MACE-MPA-0 (machine-learned potential) run on KBiPb2O6 in I-42m finished: V/N = 15.3 Å^3/atom
mBJ run on monoclinic In2Zn3GeO8 in Cm, no. 8 (remark: doubtful) finished: hole eff. mass (directional harmonic avg.) = 1.785 m0
GFN1-xTB (tight binding) run on gamma-cuprous iodide in F-43m, no. 216 finished: calculated lowest direct bandgap = 2.678 eV; vs experiment: band gap 2.95 eV (298 K)
PBEsol run on cooperite (platinum monosulfide), (001)-plane biaxial strain: -2% (remark: without LO-TO splitting) finished: highest Γ-point phonon frequency = 479 cm^-1